With HSE06 on r2SCAN geometries, we obtain for an O atom (bonded to 1 In, 1 Ga and 1 Zn; 2.53 Å from the defect) at interstitial H (charge -1; as a hydroxyl; nearest metals Ga at 2.5 Å, Ga at 2.6 Å, In at 2.8 Å, Ga at 3.1 Å and Ga at 3.1 Å) in amorphous mixed oxide of indium, gallium and zinc in the atomic proportions 2:1:1 (remark: such values missed their lab check; a learned potential made the glass; it may ionize in a larger cell; metals trap two of the electrons, and in HSE06 such forms are almost never as stable as charge +1; includes a lasting rearrangement of the glass) a quadrupole coupling C_Q of ¹⁷O of 5.02 MHz.
Calculations on an O atom (bonded to 2 In and 2 Ga at 1.83 to 2.64 Å) in amorphous mixed oxide of indium, gallium and zinc in the atomic proportions 2:2:1 (defect-free, melt-quenched sample 6) with r2SCAN with semicore states (remark: such values missed their lab check; a learned potential made the glass; the sign means little, as η is near 1) yield a quadrupole coupling C_Q of ¹⁷O of -3.10 MHz.
Calculations on an O atom (bonded to 2 In and 1 Zn at 1.91 to 2.09 Å) in amorphous mixed oxide of indium, gallium and zinc in the atomic proportions 5:1:6 (defect-free, melt-quenched sample 4) with HSE06 on r2SCAN geometries (remark: such values missed their lab check; a learned potential made the glass) yield a quadrupole coupling C_Q of ¹⁷O of 5.39 MHz.
Calculations on a single N atom inserted into amorphous TiSi (no ZPVE, mean of per-cell values) with r2SCAN meta-GGA (remark: not checked against measurements; a site's energy may be too low, if the glass itself settled; a learned potential made the glass) yield a solution energy at the most stable site (per atom, from N2 gas) of -2.24 eV.
With r2SCAN meta-GGA, we obtain for nitrogen substituting for oxygen in amorphous indium gallium zinc oxide (In:Ga:Zn = 2:1:2) (O site coordinated by one Zn (1.88 Å), one Ga (2.07 Å) and two In (2.16, 2.34 Å) in the pristine host) (remark: a learned potential made the glass; not checked against measurements, and a related check on crystals missed; one site in one model) a transition level above valence band (+1/-1) of 0.60 eV.
Calculations on gaseous Si(NH2)3 (name: triamidosilicon) with ωB97M-V//ωB97X-D3(BJ) yield a Si 3p share of the extra electron's orbital in the relaxed anion of 42 %, a Si 3s share of the extra electron's orbital in the relaxed anion of 24 %, a N 2p share of the extra electron's orbital in the relaxed anion of 17 %, a H 1s share of the extra electron's orbital in the relaxed anion of 7 %, a share of the extra electron's orbital in the relaxed anion that lies outside the free atoms' occupied shells of 6 % and a root-mean-square radius of the extra electron's orbital in the relaxed anion of 2.0 Å.
Calculations on a zero-bias junction of w-AlN(0001) with C-terminated TaC(111) on both sides (film: 8 cation layers, single domain, electrodes: cubic (B1) TaC strained to film, interfaces: abrupt) with TASK on r2SCAN+rVV10 geometries (remark: the same calculation in r2SCAN+rVV10 missed its lab check; includes any change in the interface's bonding) yield a change in the electron barrier on polarization switching (pointing away from the electrode minus toward it) of -1.86 eV.
With DFT-LDA, we obtain for vacancy-compensated, anion-doped Pca2₁ ZrO2 with N on 3.12% of anion sites and 1.56% of O sites empty (epitaxial (111) film, -2% in-plane biaxial strain, Zr32O61N2 supercell, single domain, 1 = long axis, 3 = direction of P with fluorite as reference) (remark: not checked against measurements) an elastic constant C44 of 82 GPa, an elastic constant C55 of 85 GPa and an elastic constant C66 of 123 GPa.
Calculations on bis(cyclopentadienyl)dihydridomolybdenum adsorbed on a full inhibitor layer of acetic acid (bound by AcOH + OH* → C2H3O2* + H2O; 5.4 per nm²) on a-Al2O3 with an OH site density of 7.2 sites/nm² (lateral cell area: 1.11 nm²) with ωB97M-V//r2SCAN+rVV10 (remark: not checked against measurements; one patch of a glass that a learned potential made; the reference layer relaxed to a lower form; the slab has a lower form) yield a molecular adsorption energy (negative if bound) of -0.74 eV.
With RPBE//rev-vdW-DF2, we obtain for CH3CH2CH2CH(ads) → CH3CH2CH2C(ads) + H(ads) on the Ir(211) surface (remark: not checked against measurements) a reaction energy (each species adsorbed separately) of -0.46 eV.
With r2SCAN ΔSCF on r2SCAN+rVV10 geometries, we obtain for a surface Ti atom (bonded to 8 Si, and to P of the adsorbate; level with the adsorbate-free surface's top heavy atom) beside intact adsorbed PH3 on clean C54-TiSi2(001) (coverage 0.64 × 10¹⁴ cm⁻²) (remark: its lab check passed, but had no case like this; the thin slab distorts; the surface is metastable, as it has a lower form; its calibration, in a metal, may not carry over; at best metastable, as a reacted form is lower) a core-level Ti 2p3/2 binding energy (from the Fermi level, calibrated to one measured line) of 453.70 eV.
With HISS, we obtain for a Si dangling bond (backed by two Si and one Ge) near the interface of HfO2/SiO2 on Si0.75Ge0.25(001) strained to Si (0.4 Å into the Si0.75Ge0.25 from interface 1, the upper (001) face of Si0.75Ge0.25 against SiO2, total charge +1, reaction: Si-H + H on an anion → bare Si + H2) (remark: one path at one site in one model; the same calculation in HSE06 missed its lab check) a reverse barrier of 0.88 eV.